Calculated properties

Calculations on TaN (P-6m2) (WC structure, sheared on the (0001) plane in the [1-100] direction with 4 GPa superimposed hydrostatic pressure, other stresses relaxed, stress and strain measured from the pressurized state) with r2SCAN yield a smallest tantalum–nitrogen separation at maximum stress between atoms that were neighbours at zero strain of 2.11 Å and a d_max(Ta–N) at peak stress over pairs that are neighbors at zero strain of 2.53 Å.